Calculated properties

Task: estimate the PBEsol result for perovskite-structured SrSnO3 (film orientation (110), biaxial strain -2%, space group Pnma (No. 62), pseudocubic frame with a ≤ b, single domain, temperature 0 K, constant strain) (remark: not checked against measurements).
Answer: smallest eigenvalue of the static dielectric tensor 14.4, intermediate principal static relative permittivity 14.7 and static dielectric constant κ along the highest-permittivity principal axis 16.4

Q: What does r2SCAN+rVV10 with PBEsol's Born charges and ε∞ give for TiO2 anatase ((101) layer, -2% equibiaxial strain, C2/m monodomain, undistorted anatase axes, constant-strain conditions at 0 K) (remark: this method missed its lab check)?
A: The smallest eigenvalue of the static dielectric tensor is 24.7, the intermediate principal static relative permittivity is 41.9 and the static dielectric constant κ along the highest-permittivity principal axis is 64.6.

Q: What does r2SCAN+rVV10 with PBEsol's Born charges and ε∞ give for perovskite SrTiO3 with 1 Mg_Ti and 2 Ta_Ti substitutions in 8 formula units (most favorable arrangement found, cell and ions relaxed, space group P1, pseudo-cubic axes with a ≤ b ≤ c, monodomain fixed-strain response at 0 K) (remark: this method missed its lab check; a very soft mode makes the permittivity uncertain along one axis; the cell is polar, so this may be a frozen ferroelectric's response; its symmetry isn't settled; omits the quantum motion that keeps real SrTiO3 non-polar)?
A: The smallest eigenvalue of the static dielectric tensor is 56.1, the intermediate principal static relative permittivity is 338 and the static dielectric constant κ along the highest-permittivity principal axis is 397.

Q: What does PBEsol give for rutile TiO2 with 2 Sc for Ti and 1 O vacancy in 12 formula units (lowest arrangement found, stress-free, space group Pm, the ideal rutile cell's axes a ≤ b, single domain at 0 K and fixed strain) (remark: the same calculation in r2SCAN+rVV10 missed its lab check; the rutile cell can't hold a distortion that may lower it; the cell is polar, so this may be a frozen ferroelectric's response; undoped rutile TiO2 comes out much too soft)?
A: The smallest eigenvalue of the static dielectric tensor is 39.7, the intermediate principal static relative permittivity is 76.2 and the static dielectric constant κ along the highest-permittivity principal axis is 77.2.

Q: What does LDA give for rutile TiO2 with 2 La for Ti and 1 O vacancy in 8 formula units (lowest arrangement found, (001) film at +2% biaxial strain, space group P1, the ideal rutile cell's axes a ≤ b, single domain at 0 K and fixed strain) (remark: the same calculation in r2SCAN+rVV10 missed its lab check; the rutile cell is partly reconstructed; undoped rutile TiO2 comes out much too soft)?
A: The smallest eigenvalue of the static dielectric tensor is 12.7, the intermediate principal static relative permittivity is 31.0 and the static dielectric constant κ along the highest-permittivity principal axis is 39.5.

Task: estimate the LDA result for perovskite CaTiO3 with 4 La for Ca and 4 Al for Ti in 8 formula units (one quasi-random cell, stress-free, space group P1, pseudocubic axes a ≤ b ≤ c, single domain at 0 K and fixed strain) (remark: the same calculation in r2SCAN+rVV10 missed its lab check; the perovskite cell's tilts and polarity may come from its cation order; r2SCAN+rVV10 overestimates undoped CaTiO3's permittivity).
Answer: smallest eigenvalue of the static dielectric tensor 35.7, intermediate principal static relative permittivity 43.4 and static dielectric constant κ along the highest-permittivity principal axis 45.1

Q: What does PBEsol give for rutile TiO2 with 2 Er for Ti and 1 O vacancy in 16 formula units (lowest arrangement found, stress-free, space group P1, the ideal rutile cell's axes a ≤ b, single domain at 0 K and fixed strain) (remark: the same calculation in r2SCAN+rVV10 missed its lab check; the rutile cell can't hold a distortion that may lower it; the cell is polar, so this may be a frozen ferroelectric's response; undoped rutile TiO2 comes out much too soft)?
A: The smallest eigenvalue of the static dielectric tensor is 34.7, the intermediate principal static relative permittivity is 84.3 and the static dielectric constant κ along the highest-permittivity principal axis is 153.

Q: What does PBEsol give for a rutile TiO2 supercell (8 formula units) containing 1 oxygen vacancy and 1 Zn substituting for Ti (lowest-energy ordering found, stress-free Cm structure, ideal rutile setting with a ≤ b, clamped single-domain response at 0 K) (remark: the same calculation in r2SCAN+rVV10 missed its lab check; the cell is polar, so this may be a frozen ferroelectric's response; undoped rutile TiO2 comes out much too soft)?
A: The smallest eigenvalue of the static dielectric tensor is 60.8, the intermediate principal static relative permittivity is 71.0 and the static dielectric constant κ along the highest-permittivity principal axis is 115.

Q: What does LDA give for (Sc, Ta) co-doped rutile TiO2 with 1 Sc and 1 Ta on Ti sites in 16 formula units (lowest arrangement found, stress-free, space group Fmm2, the ideal rutile cell's axes a ≤ b, single domain at 0 K and fixed strain) (remark: the same calculation in r2SCAN+rVV10 missed its lab check; functionals disagree over twofold along one direction; functionals disagree on how polar it is; undoped rutile TiO2 comes out much too soft)?
A: The smallest eigenvalue of the static dielectric tensor is 333, the intermediate principal static relative permittivity is 378 and the static dielectric constant κ along the highest-permittivity principal axis is 940.

Q: What does PBEsol give for perovskite-structured SrTiO3 ((111) film at +0.5% biaxial strain, space group Cc, pseudocubic axes a ≤ b ≤ c, single domain at 0 K and fixed strain) (remark: the same calculation in r2SCAN+rVV10 missed its lab check; a very soft mode makes the permittivity uncertain normal to the film; functionals disagree over twofold along one direction; functionals disagree on how polar it is; the cell is polar, so this may be a frozen ferroelectric's response; its symmetry isn't settled; omits the quantum motion that keeps real SrTiO3 non-polar)?
A: The smallest eigenvalue of the static dielectric tensor is 129, the intermediate principal static relative permittivity is 191 and the static dielectric constant κ along the highest-permittivity principal axis is 435.

Task: estimate the LDA result for rutile-phase TiO2 with 3 substitutional Ge on the Ti sublattice per 8-formula-unit supercell (one quasi-random cell, stress-free, space group C2/m, the ideal rutile cell's axes a ≤ b, single domain at 0 K and fixed strain) (remark: the same calculation in r2SCAN+rVV10 missed its lab check; undoped rutile TiO2 comes out much too soft).
Answer: smallest eigenvalue of the static dielectric tensor 42.5, intermediate principal static relative permittivity 43.5 and static dielectric constant κ along the highest-permittivity principal axis 64.4

Q: What does r2SCAN+rVV10 with PBEsol's Born charges and ε∞ give for the rutile modification of TiO2 ((111) film at 25% of the full misfit strain on IrO2, space group C2/m, ideal rutile axes with a ≤ b, single domain, T = 0 K, constant strain) (remark: this method missed its lab check; its symmetry isn't settled; undoped rutile TiO2 comes out much too soft)?
A: The smallest eigenvalue of the static dielectric tensor is 169, the intermediate principal static relative permittivity is 279 and the static dielectric constant κ along the highest-permittivity principal axis is 427.

Task: estimate the PBEsol result for rutile TiO2 with 1 Be substituting for Ti and 1 Be interstitial per 16 formula units (lowest arrangement found, stress-free, space group C2/m, the ideal rutile cell's axes a ≤ b, single domain at 0 K and fixed strain) (remark: the same calculation in r2SCAN+rVV10 missed its lab check; the rutile cell is partly reconstructed; the rutile cell can't hold a distortion that may lower it; undoped rutile TiO2 comes out much too soft).
Answer: smallest eigenvalue of the static dielectric tensor 87.4, intermediate principal static relative permittivity 182 and static dielectric constant κ along the highest-permittivity principal axis 366

Task: estimate the PBEsol result for a rutile TiO2 supercell (8 formula units) containing 1 oxygen vacancy and 2 Al substituting for Ti (lowest arrangement found, (110) film strained 50% of the way to the lattice of IrO2, space group Cm, the ideal rutile cell's axes a ≤ b, single domain at 0 K and fixed strain) (remark: the same calculation in r2SCAN+rVV10 missed its lab check; the cell is polar, so this may be a frozen ferroelectric's response; undoped rutile TiO2 comes out much too soft).
Answer: smallest eigenvalue of the static dielectric tensor 28.5, intermediate principal static relative permittivity 33.4 and static dielectric constant κ along the highest-permittivity principal axis 86.2

Q: What does LDA give for rutile-type TiO2 with 2 In on the Ti sublattice and 2 F on the O sublattice per 8-formula-unit cell (lowest arrangement found, stress-free, space group Amm2, the ideal rutile cell's axes a ≤ b, single domain at 0 K and fixed strain) (remark: the same calculation in r2SCAN+rVV10 missed its lab check; undoped rutile TiO2 comes out much too soft)?
A: The smallest eigenvalue of the static dielectric tensor is 19.9, the intermediate principal static relative permittivity is 37.3 and the static dielectric constant κ along the highest-permittivity principal axis is 88.2.

Q: What does LDA give for rock-salt MgO with 6 Be for Mg in 16 formula units (lowest arrangement found, stress-free, space group P1, pseudocubic axes a ≤ b ≤ c, single domain at 0 K and fixed strain) (remark: the same calculation in r2SCAN+rVV10 missed its lab check; the rock-salt cell is probably only metastable; the rock-salt cell is far from its ideal form; r2SCAN+rVV10 misses the rise in permittivity seen in real (Be,Mg)O films)?
A: The smallest eigenvalue of the static dielectric tensor is 6.49, the intermediate principal static relative permittivity is 7.74 and the static dielectric constant κ along the highest-permittivity principal axis is 16.5.